First-principles data

| formula | method | remark | electron barrier [eV] | hole barrier [eV] |
|---|---|---|---|---|
| Cmcm Hf3AlN(010) on I4/mmm Ca4As2O(001) | r2SCAN+rVV10 with HSE06 band edges | this method failed a lab check: a barrier's change between two metals on one substrate | 0.06 | 1.80 |